Calculated properties

Compound, Symmetry, Case, Theory, Result, experiment
NbAgO3, "R3c, #161", -, HSE06@PBE, calculated band gap 3.8 eV, NbAgO3 (perovskite): band gap 2.7 eV (approximate value)
FeCoPt2, R3m, -, DFT (PBEsol), crystal density 15.76 g/cc; average nearest-neighbor distance ⟨d_NN⟩ 2.509 angstrom; lattice parameter a 2.695 angstrom; c 25.38 angstrom; shortest Pt–X distance (X any atom) 2.614 angstrom, -
ordered SnS0.5Se1.5, "P-3m1, #164", -, PBE+D3, hole conductivity effective mass (directional harmonic mean) 0.613 m_0, -
TiPbN2, "P4/nmm, #129", -2.4% biaxial strain parallel to (100), PET-OMAD-S (machine-learned potential), strain energy 9.914 meV atom⁻¹; average in-plane stress (tensile positive) -5.015 GPa, -